- stepped silicon (001)-(2×1) surface, nonrebonded SB edge structure, all other surface sites capped by H, reaction SiH3* + H* → SiH2* + H2(g) (elimination from an adsorbed fragment; the group's H leaves with the other site's H) at two neighbouring atoms of a step's edge (Si-SiH3 and Si-H), 4.73 nm² surface cell: transition-state theory on r²SCAN+rVV10 (remark: not checked against measurements) log10 k (k in s⁻¹) at 400 °C -6.0, log10 k (k in s⁻¹) at 600 °C -1.6, log10 k (k in s⁻¹) at 800 °C 1.2, log10 k (k in s⁻¹) at 1000 °C 3.1